DFT results

Formula & Symmetry & Case & Theory & Remark & Result \\
\hline
Cr$_{5}$Te$_{6}$Se$_{2}$ & C2/m, #12 & manganese-on-chromium substitution (MnCr) (next to 1 Cr, 1 Se and 5 Te), 1 in every 10 substituted & PBEsol+DMFT & - & largest paramagnetic-state d-shell local moment at long times 3.439 μB; largest instantaneous d-electron local moment 3.656 μB \\
L12 Pd$_{3}$Fe & Pm-3m, #221 & - & PBEsol+DMFT & - & largest paramagnetic-state d-shell local moment at long times 3.022 μB; largest instantaneous d-electron local moment 3.126 μB \\
GaNiFe$_{2}$ & F-43m, #216 & - & PBEsol+DMFT & - & largest paramagnetic-state d-shell local moment at long times 2.378 μB; largest instantaneous d-electron local moment 2.643 μB \\
Al$_{2}$Mn$_{2}$YC & P4/mmm, #123 & neutral aluminum-site vacancy (VAl), 24 atoms/cell & PBEsol+DMFT & - & largest paramagnetic-state d-shell local moment at long times 1.385 μB; largest instantaneous d-electron local moment 2.333 μB \\
Ru$_{6}$Sc$_{2}$B & Fm-3m, #225 & - & PBEsol+DMFT & - & largest paramagnetic-state d-shell local moment at long times 0.168 μB; largest instantaneous d-electron local moment 1.526 μB; quasiparticle mass renormalization 1.202 \\
Ni$_{2}$LiIO$_{6}$ & R3, #146 & neutral iodine-on-lithium antisite defect (ILi), 40 atoms/cell & PBEsol+DMFT & - & largest paramagnetic-state d-shell local moment at long times 1.810 μB; largest instantaneous d-electron local moment 1.892 μB \\
BiSnAuPd & P3m1, #156 & (11-20)-oriented surface, 8.6 Å slab & PBEsol+DMFT & - & largest paramagnetic-state d-shell local moment at long times 0.016 μB; largest instantaneous d-electron local moment 0.699 μB; quasiparticle mass renormalization 1.005 \\
ZnPt$_{2}$Ti$_{3}$ & Pmma, #51 & - & PBEsol+DMFT & - & largest paramagnetic-state d-shell local moment at long times 0.366 μB; largest instantaneous d-electron local moment 1.675 μB \\
MnSnAgTe$_{3}$ & - & (001) thin film, ~9 Å thick, indexed on the ordered crystal's axes & PBEsol+DMFT & - & largest paramagnetic-state d-shell local moment at long times 4.400 μB; largest instantaneous d-electron local moment 4.475 μB \\
Al$_{4}$Cu$_{2}$Co & R-3m, #166 & neutral aluminum-on-copper antisite defect (AlCu), 28 atoms/cell & PBEsol+DMFT & - & largest paramagnetic-state d-shell local moment at long times 0.364 μB; largest instantaneous d-electron local moment 1.390 μB \\
FeGeOSe & Pca2$_{1}$, #29 & - & PBEsol+DMFT & not the ground state & largest paramagnetic-state d-shell local moment at long times 3.803 μB; largest instantaneous d-electron local moment 3.833 μB \\
Pd$_{4}$Ti$_{3}$Sb$_{4}$ & I-42m, #121 & - & PBEsol+DMFT & - & largest paramagnetic-state d-shell local moment at long times 0.046 μB; largest instantaneous d-electron local moment 1.618 μB \\
PdAg2F6 & P-31m & - & PBEsol+DMFT & - & largest paramagnetic-state d-shell local moment at long times 0.136 μB; largest instantaneous d-electron local moment 1.193 μB \\
Ni$_{2}$PtCo & P4/mmm, #123 & neutral platinum-site vacancy (VPt), 32 atoms/cell & PBEsol+DMFT & - & largest paramagnetic-state d-shell local moment at long times 1.592 μB; largest instantaneous d-electron local moment 1.892 μB \\
ordered Li$_{3}$Ta$_{0.5}$Nb$_{0.5}$O$_{4}$ & Pm, #6 & - & PBEsol+DMFT & - & largest paramagnetic-state d-shell local moment at long times 0.000 μB; largest instantaneous d-electron local moment 1.402 μB \\
CrSnS2 & P-1 & - & PBEsol+DMFT & - & largest paramagnetic-state d-shell local moment at long times 2.971 μB; largest instantaneous d-electron local moment 3.224 μB \\